Computed values

| Formula | Symmetry | System | Functional | Remark | Result |
|---|---|---|---|---|---|
| gaseous Co(MeCp)(chd) | - | name: (1,3-cyclohexadiene)(methylcyclopentadienyl)cobalt | ωB97M-V//ωB97X-D3(BJ) | - | cation relaxation energy (E_relaxed − E_neutral geometry) -0.46 eV |
| the reaction Pt(Cp)* → Pt(cyclo[CCHCHCHCH])* + H* on Pt(111) | - | - | harmonic transition-state theory on r²SCAN+rVV10//rev-vdW-DF2 | the same calculation in rev-vdW-DF2 missed its lab check on barriers; an adsorbate's ring lies on the surface, and has nearly left its metal; the barrier may be too low, as DFT didn't follow the whole path | log10 of the backward rate constant in site⁻¹ s⁻¹ at 300 °C and unit coverages 8.2 |
| adsorbate-free AlN(10-10) | - | reaction Si2Cl6 → SiCl3* + SiCl3* (dissociative adsorption; SiCl3 = trichlorosilyl), 0.93 nm² surface cell | r²SCAN+rVV10 | not checked against measurements | reaction energy from separated reactants to product -3.31 eV |
| Ru at the Σ19 (331)[1-10] symmetric tilt grain boundary in fcc Cu | - | substituting for Cu, 3.59 solute atoms per nm² | r²SCAN + Landauer transport | this method missed its lab check on pure metals' clean boundaries; may not be converged | change in specific resistance relative to the clean grain boundary 0.275 fΩ m²; area-normalized resistance 0.529 fΩ m²; mean reflection coefficient for electrons 38.0 %; Landauer conductance per unit cross-sectional area 0.7178 ×10¹⁵ S/m² |
| O-vacancy defect near the Al-doped HfO2/SiO2/Si(001) interfaces | - | 0.8 Å into the amorphous SiO2 from interface 2, the first interface of SiO2 with HfO2, total charge 0, reaction: Si-Si + a free H atom → Si• + H-Si, or a bridge of H | r2SCAN | one path at one site in one model; may include a change elsewhere in the stack; the start is hardly a minimum; only H's modes are counted; not checked against measurements | ZPE(TS) − ZPE(initial state), H isotope 0.003 eV; ΔE_ZPE‡ (forward, D) 0.002 eV; change in reverse barrier height due to zero-point energy, H case -0.188 eV; ZPE correction to the reverse activation energy (D) -0.133 eV; ZPE(final state) − ZPE(initial state), H isotope 0.191 eV; ΔE_ZPE (reaction, D) 0.135 eV |
| a free-standing (-111) film of 6 cation layers cut from monoclinic (P21/c) Hf0.5Zr0.5O2 | - | Hf and Zr in alternate planes, bare, doped with 2 Nd for Hf and 1 O vacancy per 44 Å² cell, dopants in the middle layers | r²SCAN+rVV10 | not checked against measurements; the k-mesh can miss a band edge; 4f levels left out | depth of the valence band maximum below the higher of the two surface vacuum levels 6.80 eV; ionisation energy on the lower-vacuum-level side 6.43 eV; higher-vacuum-level-side electron affinity 3.31 eV; electron affinity of the surface with the lower vacuum level 2.93 eV; calculated energy band gap (counting any surface states) 3.5 eV |
| TiAl3 | I4/mmm, tetragonal | P at a vacancy trap on the Ti sublattice | r2SCAN | not checked against measurements | base-10 logarithm of the number of vacancies per host atom needed to bind half of the phosphorus atoms at 100 °C -31.2; base-10 logarithm of the number of vacancies per host atom needed to bind half of the phosphorus atoms at 400 °C -17.9; base-10 logarithm of the number of vacancies per host atom needed to bind half of the phosphorus atoms at 800 °C -11.7 |
| gas-phase protolysis Pt(MeCp)(CH3)(OH)2 + H2O → Pt(MeCp)(OH)3 + CH4 | - | - | transition-state theory with Eckart tunneling on PW6B95-D3(BJ)//ωB97X-D3(BJ) | the same calculation in ωB97M-V missed its lab check on rates | log10 of the high-pressure-limit rate constant (cm³ molecule⁻¹ s⁻¹) at 100 °C -42.0; log10 of the high-pressure-limit rate constant (cm³ molecule⁻¹ s⁻¹) at 200 °C -36.2; log10 of the high-pressure-limit rate constant (cm³ molecule⁻¹ s⁻¹) at 300 °C -32.3; log10 of the high-pressure-limit rate constant (cm³ molecule⁻¹ s⁻¹) at 400 °C -29.5 |
| Ru(acac)2(CO)2(ads) → Ru(acac)2(CO)(ads) + CO(ads) on B-precovered Ru(0001) (23.9 B/nm²) | - | 1.59 nm² cell, acac: acetylacetonate | harmonic transition-state theory on r²SCAN+rVV10//rev-vdW-DF2 | the same calculation in rev-vdW-DF2 missed its lab check on clean surfaces' barriers; the surface itself rearranges; the barrier may be too high, as the path starts above the reactants' lowest state; the saddle has no imaginary mode on a rigid slab; the search may have missed a lower arrangement of the layer; may be too fast, as any rise to the separated fragments isn't counted | 200 °C forward rate constant, log10(k/s⁻¹) 1.1; 300 °C forward rate constant, log10(k/s⁻¹) 3.2; 400 °C forward rate constant, log10(k/s⁻¹) 4.7 |
| La2O3 in non-crystalline form | - | reaction La-O + H2O → La-OH + H-O of one molecule with one La-O bond, reaction at one typical 2.35 Å bond, where the attacked La has 6 O ligands and the departing O binds 4 La at 92°, 100° and 159° to that bond | r²SCAN+rVV10 | this method missed its lab check on reaction energies; a learned potential made the glass; other bonds change too; the search is unsure in glasses with a metal; the molecule splits at another bond first; the attacked bond doesn't fully break | reaction free energy (25 °C, 1 bar of each gas) -1.20 eV; reaction free energy (400 °C, 1 bar of each gas) -0.57 eV; reaction free energy (900 °C, 1 bar of each gas) 0.22 eV |
| otherwise clean GaN(10-10) surface | - | reaction GeH4(g) + NH2* → NH(GeH3)* + H2(g) (exchange with a surface group; the two bonds swap partners) at a surface Ga atom, H adsorbed on a neighbouring N atom, 1.32 nm² slab cell | transition-state theory on rev-vdW-DF2//r²SCAN+rVV10 | not checked against measurements | log₁₀ of the rate of crossing the barrier from the gas, per free site, in s⁻¹, at p = 1 Torr and T = 700 °C 2.1; log₁₀ of the rate of crossing the barrier from the gas, per free site, in s⁻¹, at p = 1 Torr and T = 900 °C 2.2; log₁₀ of the rate of crossing the barrier from the gas, per free site, in s⁻¹, at p = 1 Torr and T = 1100 °C 2.2; log10 k (s⁻¹) for barrier crossing starting from an intermediate, 700 °C 8.6; log10 k (s⁻¹) for barrier crossing starting from an intermediate, 900 °C 9.4; log10 k (s⁻¹) for barrier crossing starting from an intermediate, 1100 °C 10.0 |
| m-ZrO2 | - | complex of a C atom occupying an O lattice site and a Sr atom occupying a Zr lattice site (CO–SrZr), net charge -2, oxygen site of coordination number 4, defect symmetry C1 | r2SCAN | the structure may be metastable in r2SCAN | C-O bond distance at the defect site 1.544 Å; net μ_spin 0 Bohr magnetons |
| the reaction WCl6* + H* → WCl5* + HCl* on W(110) | - | - | harmonic transition-state theory on optB88-vdW//rev-vdW-DF2 | the same calculation in rev-vdW-DF2 missed its lab check on barriers; only an estimate, as no saddle converged; further bonds break past the saddle | log10 of the forward rate constant in site⁻¹ s⁻¹ at 200 °C and unit coverages 7.1; log10 of the forward rate constant in site⁻¹ s⁻¹ at 300 °C and unit coverages 8.1; log10 of the forward rate constant in site⁻¹ s⁻¹ at 400 °C and unit coverages 8.8; log10 of the backward rate constant in site⁻¹ s⁻¹ at 300 °C and unit coverages -5.0 |
| amorphous Ga-Zn oxide (Ga:Zn = 1:2) | - | Ga atom (bonded to 4 O at 1.83 to 1.88 Å), defect-free, quenched sample 5 | r2SCAN | such values missed their lab check; a learned potential made the glass | ⁷¹Ga quadrupolar coupling constant C_Q 15.3 MHz; quadrupolar asymmetry 0.68 |
| rutile TiO2 with 1 Ga for Ti and 1 Sb for Ti in 16 formula units | - | lowest arrangement found, stress-free, space group Fmm2 | r²SCAN+rVV10 | not checked against measurements | maximum O displacement from the ideal position 0.03 Å |
| gaseous SiHBrI | - | name: bromoiodosilyl radical | binary-encounter-Bethe (BEB) theory on G0W0 levels//ωB97X-D3(BJ) | this method missed its lab check | peak total electron-impact ionisation cross-section 13.7 Å² |